first transition state in the aqueous oxidation of the Si-Si bond of Si(OH)2-Si on an edge of a ten-atom cage cut from silicon and capped with H, as on a (100) face (a cluster model of silicon) by H2SO5, 3 further explicit waters, etchant at 1 mol/L, its parts already together, multistep oxidation; at this point: Si-O forms and H transfer / B3LYP-D4/C-PCM / Si-Si distance (bond to the leaving group): 2.365 Å / magnitude of the imaginary frequency: 368 cm-1 / Si-O distance (forming bond): 2.147 Å / angle between the forming bond and the bond to the leaving group: 79 degrees